{"formula": "Se3 Si1 Te4 Y8", "sg": "R-3m, #166", "xc": "r²SCAN+rVV10", "real part of the dielectric function at 633 nm": 1.1, "Im(ε) at 633 nm": 6.5}
{"formula": "Se2 Ta5", "sg": "I4/mmm, #139", "xc": "r²SCAN+rVV10", "real part of the dielectric function at 633 nm": 1.0, "Im(ε) at 633 nm": 19}
{"formula": "Bi1 P2 S3 Sc6", "sg": "C2/m, #12", "xc": "r²SCAN", "real part of the dielectric function at 633 nm": 4.8, "Im(ε) at 633 nm": 7.8}
{"formula": "ZrPdZn4", "sg": "P6/mmm", "xc": "r²SCAN", "real part of the dielectric function at 633 nm": 0.36, "Im(ε) at 633 nm": 15}
{"formula": "Ag5 Pd1", "sg": "Immm, #71", "xc": "r²SCAN", "real part of the dielectric function at 633 nm": -9.5, "Im(ε) at 633 nm": 8.5}
{"formula": "Au2 Cu1 Hf1 Sc2 Zn3", "sg": "Amm2, #38", "xc": "r²SCAN", "real part of the dielectric function at 633 nm": -4.5, "Im(ε) at 633 nm": 23}
{"formula": "MnFe3", "sg": "Pm-3n", "xc": "r²SCAN", "real part of the dielectric function at 633 nm": -5.9, "Im(ε) at 633 nm": 27}
{"formula": "Eu2 H6 Ni1", "sg": "I4/mmm, #139", "xc": "r²SCAN", "real part of the dielectric function at 633 nm": 2.3, "Im(ε) at 633 nm": 1.4}
{"formula": "Cu5 Ga1 Pd6", "sg": "Cmmm, #65", "xc": "r²SCAN", "real part of the dielectric function at 633 nm": -9.8, "Im(ε) at 633 nm": 20}
{"formula": "Mg6 Pd1 Zn5", "sg": "P2/m, #10", "xc": "r²SCAN", "real part of the dielectric function at 633 nm": -30, "Im(ε) at 633 nm": 16}
{"formula": "As1 Ce1 O1 Ru1", "sg": "P4/nmm, #129", "xc": "r²SCAN", "real part of the dielectric function at 633 nm": 3.6, "Im(ε) at 633 nm": 15}
{"formula": "YCu2AlSi", "sg": "I4mm", "xc": "r²SCAN", "real part of the dielectric function at 633 nm": -0.72, "Im(ε) at 633 nm": 12}
{"formula": "BaSr6Mg6", "sg": "Immm", "xc": "r²SCAN", "real part of the dielectric function at 633 nm": -8.1, "Im(ε) at 633 nm": 6.3}
{"formula": "As1 Ga1 Mg2", "sg": "Cm, #8", "xc": "r²SCAN", "real part of the dielectric function at 633 nm": 11, "Im(ε) at 633 nm": 15}
{"formula": "Ge1 Ru1 Sc2", "sg": "P4/mmm, #123", "xc": "r²SCAN", "real part of the dielectric function at 633 nm": -2.9, "Im(ε) at 633 nm": 23}
{"formula": "Ag3 Pt2 Sc4", "sg": "P-3m1, #164", "xc": "r²SCAN", "real part of the dielectric function at 633 nm": -8.5, "Im(ε) at 633 nm": 12}
{"formula": "Co3 N1 Sn1", "sg": "Fd-3m, #227", "xc": "r²SCAN", "real part of the dielectric function at 633 nm": 4.7, "Im(ε) at 633 nm": 22}
{"formula": "Au1 Ge1 Y1", "sg": "P63mc, #186", "xc": "r²SCAN", "real part of the dielectric function at 633 nm": 16, "Im(ε) at 633 nm": 43}
{"formula": "Au2 Sb1 Sn1", "sg": "Pmmm, #47", "xc": "r²SCAN", "real part of the dielectric function at 633 nm": -25, "Im(ε) at 633 nm": 26}
{"formula": "CuZrSnS4", "sg": "Imma", "xc": "r²SCAN", "real part of the dielectric function at 633 nm": 5.9, "Im(ε) at 633 nm": 6.7}
{"formula": "Fe4 P2 Ti1", "sg": "P42/mnm, #136", "xc": "r²SCAN", "real part of the dielectric function at 633 nm": 0.36, "Im(ε) at 633 nm": 22}
{"formula": "CuC5O2N2H3Br", "sg": "Pmc21", "xc": "r²SCAN+rVV10", "real part of the dielectric function at 633 nm": 3.7, "Im(ε) at 633 nm": 0.82}
{"formula": "Mg4 Ni1 Rh1", "sg": "P4/mmm, #123", "xc": "r²SCAN", "real part of the dielectric function at 633 nm": -4.7, "Im(ε) at 633 nm": 12}
{"formula": "Al4 Co2 Hf1 Sc1", "sg": "Amm2, #38", "xc": "r²SCAN", "real part of the dielectric function at 633 nm": 1.8, "Im(ε) at 633 nm": 20}
{"formula": "Au1 Br3 Tl1", "sg": "Cmc21, #36", "xc": "r²SCAN+rVV10", "real part of the dielectric function at 633 nm": 4.7, "Im(ε) at 633 nm": 1.9}
{"formula": "Al3 Ir1 Sc4", "sg": "Pmmm, #47", "xc": "r²SCAN", "real part of the dielectric function at 633 nm": 4.3, "Im(ε) at 633 nm": 27}
{"formula": "Au4 Pd4 Sn1", "sg": "I4/mmm, #139", "xc": "r²SCAN", "real part of the dielectric function at 633 nm": -6.3, "Im(ε) at 633 nm": 16}
{"formula": "Be23 Ti6", "sg": "Fm-3m, #225", "xc": "r²SCAN", "real part of the dielectric function at 633 nm": 2.0, "Im(ε) at 633 nm": 24}
{"formula": "Ir1 Mg4 Pt3", "sg": "P4/mmm, #123", "xc": "r²SCAN", "real part of the dielectric function at 633 nm": -14, "Im(ε) at 633 nm": 20}
{"formula": "Sr2Ni3AgAs4", "sg": "P-4m2", "xc": "r²SCAN", "real part of the dielectric function at 633 nm": -4.8, "Im(ε) at 633 nm": 6.8}
{"formula": "BaPdAgSb2", "sg": "I-4m2", "xc": "r²SCAN+rVV10", "real part of the dielectric function at 633 nm": 1.0, "Im(ε) at 633 nm": 12}
{"formula": "Hf1 S1 Sb1", "sg": "C2/m, #12", "xc": "r²SCAN", "real part of the dielectric function at 633 nm": 5.6, "Im(ε) at 633 nm": 16}